{"formula": "CrMoFe", "sg": "Cmmm", "xc": "PBEsol+DMFT", "largest lasting moment of a d shell in the paramagnet [μB]": 1.705, "largest instantaneous moment of a d shell [μB]": 2.307}
{"formula": "AlB2-type niobium diboride", "sg": "No. 191", "case": "N substituting for B, 1 of 16 replaced", "xc": "PBEsol+DMFT", "largest lasting moment of a d shell in the paramagnet [μB]": 0.113, "largest instantaneous moment of a d shell [μB]": 1.682}
{"formula": "MoCo2", "case": "(001) film, about 8 Å thick ({0001} on the underlying hexagonal axes), with Al for the outermost Co", "xc": "PBEsol+DMFT", "largest lasting moment of a d shell in the paramagnet [μB]": 0.381, "largest instantaneous moment of a d shell [μB]": 1.773, "mass enhancement of the quasiparticles": 1.442}
{"formula": "GdV4Mn3O12", "sg": "No. 204", "case": "neutral Mn monovacancy, 40 atoms per supercell", "xc": "PBEsol+DMFT", "largest lasting moment of a d shell in the paramagnet [μB]": 3.976, "largest instantaneous moment of a d shell [μB]": 4.045}
{"formula": "FeNi6Ag", "sg": "No. 123", "case": "Al substituting for Fe, 1 of 4 replaced", "xc": "PBEsol+DMFT", "largest lasting moment of a d shell in the paramagnet [μB]": 2.426, "largest instantaneous moment of a d shell [μB]": 2.690}
{"formula": "ZrTa2Fe3", "sg": "P4/mmm", "case": "(101) surface, 11.6 Å film", "xc": "PBEsol+DMFT", "largest lasting moment of a d shell in the paramagnet [μB]": 2.277, "largest instantaneous moment of a d shell [μB]": 2.587}
{"formula": "MoTlO4", "sg": "No. 65", "xc": "PBEsol+DMFT", "largest lasting moment of a d shell in the paramagnet [μB]": 0.879, "largest instantaneous moment of a d shell [μB]": 1.659}
{"formula": "CoNiCuAl", "sg": "No. 216", "case": "Ga substituting for Al, 1 of 8 replaced", "xc": "PBEsol+DMFT", "largest lasting moment of a d shell in the paramagnet [μB]": 0.335, "largest instantaneous moment of a d shell [μB]": 1.405}
{"formula": "beta-cobalt sulphate", "case": "F substituting for O (3-fold site), 1 of 32 replaced", "xc": "PBEsol+DMFT", "remark": "not the ground state", "largest lasting moment of a d shell in the paramagnet [μB]": 2.884, "largest instantaneous moment of a d shell [μB]": 2.905}
{"formula": "cubic Laves phase ZrCo2", "xc": "PBEsol+DMFT", "largest lasting moment of a d shell in the paramagnet [μB]": 0.234, "largest instantaneous moment of a d shell [μB]": 1.478}
{"formula": "Y4Ru2Ag", "case": "(0001) slab, film thickness ~8 Å, plane indexed on the ordered lattice, Er replacing the outermost Y atoms", "xc": "PBEsol+DMFT", "largest lasting moment of a d shell in the paramagnet [μB]": 0.063, "largest instantaneous moment of a d shell [μB]": 1.456, "mass enhancement of the quasiparticles": 1.042}
{"formula": "CrTaC2(1 1 0) surface", "sg": "No. 123", "case": "film 10.8 angstroms in thickness", "xc": "PBEsol+DMFT", "largest lasting moment of a d shell in the paramagnet [μB]": 1.520, "largest instantaneous moment of a d shell [μB]": 2.360}
{"formula": "Co7Ag5Cu2", "sg": "No. 156", "xc": "PBEsol+DMFT", "largest lasting moment of a d shell in the paramagnet [μB]": 1.625, "largest instantaneous moment of a d shell [μB]": 1.870}
{"formula": "YNbN2", "sg": "No. 194", "case": "Ta substituting for Nb, 1 of 8 replaced", "xc": "PBEsol+DMFT", "largest lasting moment of a d shell in the paramagnet [μB]": 0.053, "largest instantaneous moment of a d shell [μB]": 1.582}
{"formula": "α-titanium", "sg": "No. 194", "xc": "PBEsol+DMFT", "largest lasting moment of a d shell in the paramagnet [μB]": 0.097, "largest instantaneous moment of a d shell [μB]": 1.677, "mass enhancement of the quasiparticles": 1.199}
{"formula": "Cr3AgO8", "sg": "No. 2", "xc": "PBEsol+DMFT", "largest lasting moment of a d shell in the paramagnet [μB]": 2.798, "largest instantaneous moment of a d shell [μB]": 2.990}
{"formula": "Ti3IrO", "sg": "Cmcm", "case": "Pb substituting for Ir, 1 in 6", "xc": "PBEsol+DMFT", "largest lasting moment of a d shell in the paramagnet [μB]": 0.201, "largest instantaneous moment of a d shell [μB]": 1.630}
{"formula": "BaMoSbO6", "sg": "No. 149", "xc": "PBEsol+DMFT", "largest lasting moment of a d shell in the paramagnet [μB]": 0.689, "largest instantaneous moment of a d shell [μB]": 1.621}
{"formula": "Co2Te2ClBr", "sg": "No. 25", "xc": "PBEsol+DMFT", "largest lasting moment of a d shell in the paramagnet [μB]": 0.236, "largest instantaneous moment of a d shell [μB]": 1.383}
{"formula": "RuIr2Co2(10-10) surface", "sg": "No. 164", "case": "film 4.6 angstroms in thickness", "xc": "PBEsol+DMFT", "largest lasting moment of a d shell in the paramagnet [μB]": 1.692, "largest instantaneous moment of a d shell [μB]": 1.897, "mass enhancement of the quasiparticles": 3.646}
{"formula": "LaCo2BP", "sg": "No. 107", "case": "K substituting for La, 1 of 5 replaced", "xc": "PBEsol+DMFT", "largest lasting moment of a d shell in the paramagnet [μB]": 0.132, "largest instantaneous moment of a d shell [μB]": 1.399}
{"formula": "Ni2AuSe3", "sg": "P-3m1", "case": "Pt substituting for Ni (6-fold site), 1 in 12", "xc": "PBEsol+DMFT", "largest lasting moment of a d shell in the paramagnet [μB]": 0.082, "largest instantaneous moment of a d shell [μB]": 1.076}
{"formula": "Sr2RuAlO6", "sg": "No. 225", "case": "La substituting for Sr, 1 of 8 replaced", "xc": "PBEsol+DMFT", "remark": "not the ground state", "largest lasting moment of a d shell in the paramagnet [μB]": 2.102, "largest instantaneous moment of a d shell [μB]": 2.457}
{"formula": "TaFeGe", "sg": "No. 189", "case": "Al substituting for Ge (next to 6 Fe and 3 Ta), 16.7% Al substitution", "xc": "PBEsol+DMFT", "remark": "doubtful: the result may owe much to the strain of another method's geometry", "largest lasting moment of a d shell in the paramagnet [μB]": 1.316, "largest instantaneous moment of a d shell [μB]": 2.037}